Computed values

Al1 Ni1 (Pm-3m, No. 221), adsorbed atomic N on the (110) surface, N at the step of the unreconstructed (5 4 -1) vicinal (step line [1-11], 10.5 Å terraces, 9.9 Å of step per N), neighbours 1 edge Al, 1 terrace Al, 1 foot Ni and 1 foot Al | r²SCAN+rVV10 on rescaled PBEsol geometries (remark: not checked against measurements) | E − E(most stable terrace site): -0.21 eV
Al (Fm-3m, No. 225), adsorbed atomic F on the (111) surface, F adsorbed mid-terrace on unreconstructed vicinal (332), coordinated to 2 terrace Al, close-packed B-type steps (triangular microfacet), terrace width 13.1 Å, one F per 8.5 Å of step | PBEsol (remark: not checked against measurements) | E − E(most stable terrace site): 0.09 eV